| compound | symmetry | system | theory | remark | net moment [μB/atom] | lab value |
|---|---|---|---|---|---|---|
| rhombohedral ferric oxide | R-3c | - | r2SCAN+rVV10 | - | 1.3 | Fe2O3 (maghemite (γ)): saturation moment per atom 0.5 μB |
| orthorhombic Fe4Ni | Fmmm | - | WC | - | 2.0 | Fe0.8Ni0.2 (alloy): saturation moment per atom 2.22 μB |
| PtCoO2 delafossite(11-20) | - | 7.0 Å thick film | LDA | - | 0.2 | - |
| cubic FePb2TaO6 | Fm-3m | - | r²SCAN | - | 0.5 | - |
| CuO | - | (101) film, about 8 Å thick, with Se for the outermost O | PBEsol | - | 0.0 | - |
| rhombohedral MnZnPCl | R3m | two-dimensional crystal, 2-layer | LDA | not the ground state; doubtful: the k-mesh, or the interpolation on it, may be too coarse | 1.2 | - |
| trigonal CdMnTe2 | P312 | - | LDA | not the ground state | 1.2 | - |
| tetragonal Mn2Al5 | P4/mbm | - | PBE | - | 0.5 | - |
| titanium monoxide | - | (11-20)-oriented film, about 8 Å thick, with cobalt in place of the outermost titanium | PBEsol | - | 0.2 | - |
| rhombohedral IrCo(11-20) | R-3m | 6.5 Å thick film | PBE | - | 0.9 | - |
| bcc Fe | Im-3m | - | WC | - | 2.1 | saturation moment per atom 2.22 μB (from saturation magnetisation) |
| CsCl-type CoFe(110) | - | 8.0 Å thick film | PBE | - | 2.3 | - |